Simulation summary

At the r²SCAN+U level, the (011) surface of monoclinic WO2 (P21/c) (ending in O over O and W4O4) shows a filled surface states above valence top of 0.25 eV and a tensile surface stress averaged over directions of -2.5 N/m.

At the r2SCAN level, MgMoN2 (P63/mmc) shows a nearest neighbours (Mo–N) of 2.12 Å and a nearest neighbours (Mg–N) of 2.15 Å.

At the HSE06 level, hydrogen in an interstitial position in titanite-type CaAlTaO5 shows a transition level above valence band (+1/-1) of 4.49 eV and a transition level below conduction band (+1/-1) of 1.06 eV.

According to r²SCAN+rVV10 with HSE06 band edges, a selenium-site vacancy in CsTmZnSe3 (Cmcm) (Wyckoff position 8f (0, 0.38, 0.56), at the chemical potential limit most favorable to the defect) (remark: further charges may be stable) has a formation energy with Fermi level at valence band top (charge +2) of -0.62 eV, a formation energy with Fermi level at valence band top (charge +1) of 0.44 eV and a formation energy with Fermi level at valence band top (charge 0) of 1.63 eV.

According to r2SCAN, the (110) iron(II,III) oxide surface (Imma) (outermost layer Fe, subsurface Fe2O4 and, on the other side, outermost layer Fe2O4, subsurface Fe) has a mean surface energy of 1.24 J/m² and a mean tensile surface stress averaged over directions of 0.6 N/m.

According to DD-RSH-CAM, a fluorine-site vacancy in ZnPtF6 (R-3) has a transition level above valence band (+1/0) of 2.91 eV, a transition level below conduction band (+1/0) of 4.58 eV, a transition level above valence band (0/-1) of 6.00 eV and a transition level below conduction band (0/-1) of 1.49 eV.

According to r2SCAN, the (11-20) surface of TmNi2Al3 (P6/mmm) (ending in 2 Al over Al) has a work function of 4.34 eV.

At the r2SCAN level, Co at infinite dilution in CrB-type zirconium monosilicide (remark: it replaces Si; with a chemical potential of -1.24 eV for the replaced atom) shows a heat of solution from its element of 0.03 eV.

At the r2SCAN level, the (100) surface of YRhGe2 (Immm) (ending in YRhGe2 over YRhGe2) shows an outer atoms move out from slab middle (Rh) of -0.09 Å.

At the r2SCAN level, the (11-20) ordered Zr0.25Ti0.75Sb surface (R3) (outermost layer a half-occupied layer of Sb, subsurface TiSb and, on the other side, outermost layer a half-occupied layer of Sb, subsurface Sb and ZrSb) shows a mean surface energy of 1.14 J/m² and a mean tensile surface stress averaged over directions of 2.2 N/m.

At the r²SCAN+rVV10 level, the (110) Hg2CdSeS2 surface (Cmc21) (outermost layer HgCdSeS, subsurface Hg2S2) shows a surface energy of 0.38 J/m².

According to HSE06, the (010) surface of Sr4AlRuO8 (Cmmm) (ending in 2 O over 2 Sr, from the bulk band edges) has an ionization potential of 4.44 eV.

According to r²SCAN+rVV10 with HSE06 band edges, nitrogen substituting for tellurium in Sc2GeTe4 (C2/m) (Wyckoff 4i, x = 0.12, y = 0, z = 0.46, growth conditions giving the defect its lowest formation energy) has a formation energy with Fermi level in mid gap of 0.94 eV.

At the r2SCAN level, the (001) Pr2Tl surface (Pmmn) (outermost layer PrTl, subsurface PrTl) shows a work function of 3.32 eV.

According to HSE06 on a learned potential's paths, beryllium vacancy (V_Be) diffusion in orthorhombic beryllium silicon nitride (Pna21) (ion charge: 2, path: the easiest) has a migration barrier of 2.01 eV.

At the r²SCAN with HSE06 band edges level, fluorine substituting for selenium in Zn3Se2S (Cc) (on the 4a site, fractional coordinates 0.38, 0.25, 0.63) shows an emission width at 300 K (hole capture at charge -1) of 0.46 eV.

According to r²SCAN+rVV10, the (111) cubic antiperovskite Ba3SnO surface (outermost layer Ba3Sn, subsurface O) has a work function of 2.70 eV.

At the HSE06 level, a hydrogen-site vacancy in C10H12La2O16 (P21/c) (Wyckoff 4e, x = 0.3, y = 0.72, z = 0.01) shows a transition level above valence band (+1/0) of 1.58 eV, a transition level below conduction band (+1/0) of 3.96 eV, a transition level above valence band (0/-1) of 3.72 eV and a transition level below conduction band (0/-1) of 1.81 eV.

According to r²SCAN+rVV10, CuAlP2Se6 (R3) has an exfoliation energy of 18.0 meV/Å², an exfoliation energy of 62 meV/atom, a layer step in vacuum level of 0.51 eV and a layer thickness between outermost nuclei of 3.37 Å.

At the r2SCAN level, the (102) Sc3RuRh2Ge3 surface (Amm2) (outermost layer 2 Ge, subsurface 2 Sc and, on the other side, outermost layer RuGe, subsurface Sc) shows a mean surface energy of 1.64 J/m² and a mean tensile surface stress averaged over directions of 1.5 N/m.

At the r2SCAN level, Re on Mo's site next to interstitial H in 2H-MoS2 (P63/mmc) (remark: the donor level of Re_Mo is probably too deep) shows a binding energy (positive if they attract) (Re_Mo(+1) + H_i(+1) → Re_Mo–H_i(+2)) of -0.48 eV and a binding energy (positive if they attract) (Re_Mo(0) + H_i(0) → Re_Mo–H_i(0)) of 0.78 eV.

According to r²SCAN with HSE06 band edges, fluorine substituting for oxygen in 1:2 ordered perovskite barium magnesium niobate (lattice site 6i, frac. coords [0.17, 0.83, 0.67]) (remark: further charges may be stable) has an emission width at 300 K (hole capture at charge 0) of 0.65 eV.

At the DD-RSH-CAM level, a nitrogen-site vacancy in ordered ZnGe0.5Si0.5N2 (I-4) (remark: further charges may be stable) shows a transition level above valence band (+3/+1) of 1.09 eV, a transition level below conduction band (+3/+1) of 3.50 eV, a transition level above valence band (+1/0) of 3.57 eV, a transition level below conduction band (+1/0) of 1.01 eV, a transition level above valence band (0/-1) of 4.06 eV and a transition level below conduction band (0/-1) of 0.53 eV.

At the r2SCAN level, a random substitutional alloy of Hf0.625Sn0.375O2 (Pbcn) shows a mean nearest neighbour distances (Hf–O) of 2.09 Å and a mean nearest neighbour distances (Sn–O) of 2.08 Å.